Computed values

Q: What does r²SCAN give for ZrMn2SiC (Cmcm)?
A: The nearest neighbours (Mn–C) is 1.83 Å, the nearest neighbours (Mn–Si) is 2.33 Å and the nearest neighbours (Zr–C) is 2.48 Å.

Q: What does r²SCAN give for NiRu4Ir7 (P-1)?
A: The nearest neighbours (Ir–Ir) is 2.64 Å, the nearest neighbours (Ru–Ir) is 2.64 Å and the nearest neighbours (Ni–Ir) is 2.67 Å.

Q: What does r2SCAN+rVV10 give for C4HBr2NO2 (P21/c)?
A: The nearest neighbours (H–N) is 1.02 Å, the nearest neighbours (C–O) is 1.21 Å, the nearest neighbours (C–C) is 1.34 Å and the nearest neighbours (C–Br) is 1.84 Å.

Q: What does r²SCAN give for La5Co2Au2 (P-1)?
A: The nearest neighbours (Co–Co) is 2.25 Å, the nearest neighbours (La–Co) is 2.90 Å and the nearest neighbours (La–Au) is 3.10 Å.